| formula | space group | case | functional | remark | result |
|---|---|---|---|---|---|
| H-passivated InN(0001), except at the reaction site | - | reaction GeH4(g) + NH2* → NH(GeH3)* + H2(g) (exchange with a surface group; the two bonds swap partners) at a surface In atom, three-quarters of the surface atoms H-terminated, an adjacent In among them, A = 1.30 nm² per cell | transition-state theory on rev-vdW-DF2//r2SCAN+rVV10 | not checked against measurements; a lower path may exist; the saddle may be that of another motion; the surface rearranged as it relaxed | log10(rate/s⁻¹) per free site from the gas at 1 Torr, 400 °C -0.3; log10(rate/s⁻¹) per free site from the gas at 1 Torr, 550 °C 0.5; log10(rate/s⁻¹) per free site from the gas at 1 Torr, 700 °C 1.1; log10 k (s⁻¹) for barrier crossing starting from an intermediate, 400 °C 4.2; log10 k (s⁻¹) for barrier crossing starting from an intermediate, 550 °C 5.9; log10 k (s⁻¹) for barrier crossing starting from an intermediate, 700 °C 7.1 |
| a Si vacancy near the interface of HfO2/SiO2 on Si(110) | - | 0.8 Å into the Si from interface 1, the upper (110) face of Si against SiO2, at a site bonded to 1 O + 3 Si | HISS | one site in one model; includes a wider rearrangement of the stack; the carrier is trapped on other atoms nearby; the same calculation in HSE06 missed its lab check | U_eff (q = 0) 1.56 eV; U_eff (q = -1) 0.16 eV |
| bare Au(111) | - | etch step CH3F(g) → CH3 (on 1 Au) + F (on 2 Au) (CH3F breaking its C-F bond), 1.16 nm² cell | rev-vdW-DF2//r2SCAN+rVV10 | not checked against measurements | adsorption energy E_ads prior to reaction, with negative values for exothermic adsorption -0.16 eV; reaction energy ΔE_r from the isolated reactants to the product 0.75 eV |
| free-standing (01-11) film of 6 cation layers cut from hexagonal (P-3m1) La₂O₃ | - | 2×1 slab with H₂O adsorbed on both sides, 8 per 55 Å² on each, indexed to a 3.9 × 3.9 × 6.1 Å cell | r2SCAN+rVV10 | not checked against measurements | average Bader charge per surface H₂O group with 2 cation neighbors -0.06 e |
| amorphous In-Ga-Zn oxide (In:Ga:Zn = 3:1:1) | - | In atom (neighbours O at 2.08, 2.15, 2.16, 2.23 and 2.30 Å; H at 1.97 Å; nearest metal Ga at 3.06 Å; 1.97 Å from the defect) at an O vacancy holding one H (charge +1; as H on metal; the missing O was bonded to 3 In; nearest metals In at 2.0 Å, In at 2.1 Å, In at 2.3 Å, Zn at 2.8 Å and Ga at 3.3 Å) | LAK ΔSCF on r2SCAN geometries | not checked against measurements; a learned potential made the glass; includes a lasting rearrangement of the glass; without the cell's charged background, about 0.2 eV higher per unit of positive charge | In 3d binding energy relative to the average for indium in the defect-free film -0.04 eV |
| bare (10-10) β-Si₃N₄ | - | C atom (bonded to 3 H and C) of intact adsorbed EtOH, adsorption density 0.76 nm⁻² | PBEsol ΔSCF on r2SCAN+rVV10 geometries | its lab check passed, but had no case like this; a bond of the surface opens | E_B(C 1s) (adsorbate-free surface E_vac = 0, calibrated to one experimental line) 291.26 eV |
| amorphous As2Se3 | - | reaction As-As + HCl → As-Cl + H-As of one molecule with one As-As bond, at one 2.52 Å bond picked as typical, with the attacked As bonded to 2 Se and 1 As, and the leaving As to 2 Se and 1 As at angles of 93° and 106° to the bond | r2SCAN+rVV10 | barely checked against measurements; a learned potential made the glass; other bonds change too; probably about 0.2 eV too low, to judge by coupled cluster on molecules; the highest of 4 saddles | reaction barrier measured from the free molecule and the empty glass 1.48 eV; reaction barrier measured from the molecule's most stable state beside the bond 1.74 eV |
| Sn_5/1T-PtSe₂ (monolayer) | - | most stable configuration found, no reaction with the surface | rev-vdW-DF2 | the same calculation in r2SCAN+rVV10 missed its lab check; the program warned about an electronic state | E_bind per atom, free-atom reference (positive = stable) 2.73 eV |
| an O vacancy with added S near the interface of amorphous La2O3 on amorphous SiO2 | - | 1.8 Å into the amorphous La2O3 from interface 1 | HSE06 | one site in one model; a metastable level; the defect moves or rebonds away from this site; includes a wider rearrangement of the stack; its depth differs with its charge; this method missed its lab check | thermodynamic transition level ε(+1/0) relative to the valence band maximum of amorphous La₂O₃ 1.43 eV |
| reaction PtF6* → PtF5* + F* on Si-terminated PtSi(011) (axes b < a < c) precovered with 5.1 F per nm² | - | supercell area of 1.58 nm² | RPBE//rev-vdW-DF2 | the surface itself rearranges; an adsorbed state may be short-lived; the barrier may be too high, as the path starts above the reactants' lowest state; the layer rearranges into a higher form than its reference, and a lower one may exist; a lower path, on which other bonds change too, may exist; further bonds break past the saddle | E_a from the adsorbed reactant 0.35 eV |
| an O vacancy holding one H in amorphous Ga-Sn-Zn oxide (Ga:Sn:Zn = 1:2:4) | - | mean over sites | HSE06 | a learned potential made the glass; not checked against measurements; the RPA puts such levels lower in energy; some of its traps are shallow in r2SCAN, and may ionise in a larger cell; at some sites another trap is over 1 eV lower | charge-state transition level (1+/1-) under the CBM -0.34 eV; (+1/-1) charge transition level below the conduction band minimum, after any downhill hop in each charge state -0.50 eV |
| cubic tungsten (W) | Im-3m, #229 | S_W at the 1/2⟨111⟩ edge dislocation, 1/2⟨111⟩(110) slip system, dislocation line along ⟨112⟩, one defect every 7.7 Å along the dislocation | PBEsol | - | separation between the most favourable binding site and the centre of the dislocation core 0.6 Å |
| α-gallium(III) nitride | - | Mn-Zn pair (Mn_Ga–Zn_Ga), most stable geometry for each charge state | HSE06 | not checked against measurements | relaxation volume (charge state -1, electron reservoir at the VBM) 3.3 Å^3; ΔV_rel (q = -1, E_F = E_C) -2.8 Å^3; dΔE_f/dε for (001) in-plane biaxial strain (positive in tension), q = -1, ε_F = 0 at the VBM -73 meV/%; strain derivative of the defect formation energy for uniaxial stress along [100] (tensile strain positive), charge state -1, E_F at the VBM, minimum over defect orientations -41 meV/%; maximum strain derivative of the defect formation energy over orientations, uniaxial tension along [100], charge state -1, Fermi level at the VBM -17 meV/% |
| surface dissociation step Si₃H₈* + * → SiH₃SiH₂SiH₂* + H* on Si/Ti-terminated Ti₅Si₃(0001) | - | - | r2SCAN+rVV10//rev-vdW-DF2 | not checked against measurements; run without spin, with rev-vdW-DF2's change with spin added; the program warned about an electronic state; an adsorbate has partly split | energy of reaction with all species adsorbed separately -2.09 eV |
| orthorhombic dinickel silicide (Ni₂Si) | Pnma, #62 | Os solute, Δμ_i ≤ 0 and vacancy E_f ≥ 0 as the only bounds on the rich limits, no limits from other compounds | optB86b-vdW on r2SCAN geometries | not checked against measurements | Q_int (equilibrium, Ni-rich, from the most stable site) 4.70 eV; Q_int (equilibrium, Si-rich, from the most stable site) 5.51 eV |
| monoclinic zirconium oxide | P2₁/c, #14 | C-C pair (C_O–C_O), charge +1, spin 1/2, on the O site with 3 Zr at a mean 2.09 Å and the O site with 3 Zr at a mean 2.09 Å, about C1 symmetry, nucleus: Zr with 6 O at 2.04 to 2.29 Å and 1 C at 2.36 Å, 3.27 Å from the atom with the most spin | DD-PBE0 on HSE06 geometries | hardly checked against measurements for such a metal; the orbital term is left out, and may be large; the isotropic part lacks core polarization | Zr-91 spin-dipolar hyperfine constant A_dip (A∥ = A_iso + 2A_dip) -4.58 MHz |